Computed values

crystal & system & theory & remark & dissociation energy at 0 K [eV] \\
\hline
gas-phase dissociation SiMe3(vinyl)⁺ → SiMe2(vinyl) + CH3⁺ & - & ωB97M-V//ωB97X-D3(BJ) & not checked against measurements & 4.59 \\
reaction Ni(O2CH)2⁺(g) → Ni(O2CH)⁺(g) + O2CH(g) & - & ωB97M-V//ωB97X-D3(BJ) & not checked against measurements & 2.62 \\
breakup of the free negative ion WOBr⁻ into WO⁻ and Br fragments & - & ωB97M-V//ωB97X-D3(BJ) & not checked against measurements; a ground state's spin is unsure & 4.71 \\
gas-phase reaction MoH(CO)5⁻ → MoH(CO)4⁻ + CO & - & ωB97M-V//ωB97X-D3(BJ) & not checked against measurements & 1.55 \\
the gas-phase dissociation MoBr2(CO)3⁻ → MoBr(CO)3⁻ + Br & - & ωB97M-V//ωB97X-D3(BJ) & not checked against measurements & 2.43 \\
gas-phase reaction Rh(N2)⁻ → Rh⁻ + N2 & - & ωB97M-V//ωB97X-D3(BJ) & not checked against measurements; unsure, as CCSD(T) disagrees; an atom's spin-orbit lowering may be too small & 0.41 \\
the gas-phase dissociation GeMe2(OH)2⁺ → GeMe2(OH) + OH⁺ & - & ωB97M-V//ωB97X-D3(BJ) & not checked against measurements & 8.00 \\
gas-phase dissociation IrMeCl3⁻ → IrCl3 + CH3⁻ & - & ωB97M-V//ωB97X-D3(BJ) & not checked against measurements; a ground state's spin is unsure & 5.67 \\
the gas-phase dissociation GeCl2(OH)⁺ → GeCl(OH)⁺ + Cl & - & ωB97M-V//ωB97X-D3(BJ) & not checked against measurements & 3.52 \\
breakup of the free negative ion HO2⁻ into O2⁻ and H fragments & parent molecule: hydroperoxyl radical & ωB97M-V//ωB97X-D3(BJ) & not checked against measurements & 2.57 \\
the gas-phase dissociation IrCp(CO)(PH3)⁺ → IrCp(CO) + PH3⁺ & - & ωB97M-V//ωB97X-D3(BJ) & not checked against measurements; a ground state's spin is unsure & 5.63 \\
TaHF3 + F⁺ dissociation channel of the isolated, rearranged TaHF4⁺ ion & - & ωB97M-V//ωB97X-D3(BJ) & not checked against measurements & 13.32 \\
gas-phase dissociation HfCl(NMe2)2⁻ → HfCl(NMe2)⁻ + NMe2 & - & ωB97M-V//ωB97X-D3(BJ) & not checked against measurements & 3.70 \\
dissociation of Mo(NH3)⁺ into Mo⁺ and NH3 in the gas phase & - & ωB97M-V//ωB97X-D3(BJ) & not checked against measurements & 1.86 \\
the gas-phase dissociation MoCl5(SMe)⁻ → MoCl5 + SMe⁻ & - & ωB97M-V//ωB97X-D3(BJ) & not checked against measurements & 3.43 \\
gas-phase dissociation Si(vinyl)Cl3⁻ → SiCl3⁻ + C2H3 & - & ωB97M-V//ωB97X-D3(BJ) & not checked against measurements & 1.64 \\
gas-phase dissociation MoMe2⁻ → MoMe + CH3⁻ & - & ωB97M-V//ωB97X-D3(BJ) & not checked against measurements; a ground state's spin is unsure & 2.83 \\
gas-phase fragmentation of the rearranged SbHF2⁺ cation to SbF2⁺ and atomic hydrogen & - & ωB97M-V//ωB97X-D3(BJ) & not checked against measurements & 2.13 \\
gas-phase dissociation Hhfac⁺ → hfac⁺ (rearranged) + H & parent molecule: hexafluoroacetylacetone (enol), hfac: the neutral radical of the hexafluoroacetylacetonato ligand & ωB97M-V//ωB97X-D3(BJ) & not checked against measurements & 3.99 \\
SiCl(NH2)⁻(g) → SiCl(g) + NH2⁻(g) & - & ωB97M-V//ωB97X-D3(BJ) & not checked against measurements & 3.97 \\
gas-phase dissociation GeMe2I2⁻ → GeMe2I + I⁻ & - & ωB97M-V//ωB97X-D3(BJ) & not checked against measurements & 1.18 \\
gas-phase dissociation ZrCp2Me⁻ → ZrCpMe⁻ + Cp & - & ωB97M-V//ωB97X-D3(BJ) & not checked against measurements; a ground state's spin is unsure & 4.56 \\
gas-phase dissociation BH3(OMe2)⁻ (in loosely held pieces) → BH2(OMe2) + H⁻ & - & ωB97M-V//ωB97X-D3(BJ) & not checked against measurements; the ion is at best metastable; a dipole-bound anion wouldn't show in this basis & 3.11 \\
gas-phase dissociation Co(acac)3⁻ → Co(acac)2 + acac⁻ & acac: acetylacetonato & ωB97M-V//ωB97X-D3(BJ) & not checked against measurements & 1.30 \\